r²SCAN on HSE06 geometries predicts that Tc on Al's site in α-Al2O3 (R-3c) (charge +1, spin 3/2, about C3 symmetry, nucleus: Al with 6 O at 1.85 to 1.97 Å, 3.3 Å from the atom with the most spin, mean of 3 alike) (remark: the isotropic part lacks core polarization) has an isotropic component of the aluminum-27 hyperfine interaction of 4.76 MHz and a ²⁷Al dipolar hyperfine coupling b (A$_{∥}$ = a$_{iso}$ + 2b) of 0.79 MHz. r²SCAN on HSE06 geometries gives Zr on Al's site next to a vacancy of N in wurtzite AlN (P63mc) (charge +1, spin 1/2, about Cs symmetry, nucleus: Al with 4 N at 1.87 to 1.89 Å, 3.18 Å from the atom with the most spin, mean of 2 alike) (remark: the isotropic part lacks core polarization) an isotropic component of the aluminum-27 hyperfine interaction of 6.28 MHz and a ²⁷Al dipolar hyperfine coupling b (A$_{∥}$ = a$_{iso}$ + 2b) of 0.64 MHz.